MoTeS [R3m] was studied in r2SCAN+rVV10, where its layer strain when freed equals 0.0 %, its layer spacing in the crystal equals 6.55 Å and its shortest contact between layers equals 3.73 Å. Ca(SH)Br [P6₃mc] was studied in r2SCAN+rVV10, where its layer strain when freed equals -0.4 %, its layer spacing in the crystal equals 6.07 Å and its shortest contact between layers equals 3.10 Å. NpHAt₂ [R3m] was studied in r2SCAN+rVV10, where its layer strain when freed equals 0.0 %, its layer spacing in the crystal equals 8.01 Å and its shortest contact between layers equals 4.23 Å. Within r2SCAN+rVV10, AsTeBr [P3m1] is found to have a layer strain when freed of 0.0 %, a layer spacing in the crystal of 6.41 Å and a shortest contact between layers of 3.79 Å. C [P6₃/mmc] was studied in r2SCAN+rVV10, where its layer strain when freed equals 0.0 %, its layer spacing in the crystal equals 3.41 Å and its shortest contact between layers equals 3.34 Å. SrAl [P6₃/mmc] was studied in r2SCAN+rVV10, where its layer strain when freed equals 0.6 %, its layer spacing in the crystal equals 8.41 Å and its shortest contact between layers equals 4.65 Å. Within r2SCAN+rVV10, Ta₂RhSe₆ [C2/m] is found to have a layer strain when freed of 0.0 %, a layer spacing in the crystal of 6.36 Å and a shortest contact between layers of 3.67 Å. Sr₂NiRh [R3m] was studied in r2SCAN+rVV10, where its layer strain when freed equals 1.4 %, its layer spacing in the crystal equals 8.01 Å and its shortest contact between layers equals 4.72 Å. Within r2SCAN+rVV10, SbTeBr [P3m1] is found to have a layer strain when freed of 0.0 %, a layer spacing in the crystal of 6.57 Å and a shortest contact between layers of 3.85 Å. Sc₂PTe₂ [R3̄m] was studied in r2SCAN+rVV10, where its layer strain when freed equals -0.6 %, its layer spacing in the crystal equals 10.10 Å and its shortest contact between layers equals 3.95 Å. Within r2SCAN+rVV10, ordered Ba₀.₅Sr₀.₅Zn [R3m] is found to have a layer strain when freed of 0.6 %, a layer spacing in the crystal of 8.10 Å and a shortest contact between layers of 4.74 Å. Within r2SCAN+rVV10, Ba₂CuZn [P6₃/mmc] is found to have a layer strain when freed of 0.5 %, a layer spacing in the crystal of 8.22 Å and a shortest contact between layers of 4.77 Å.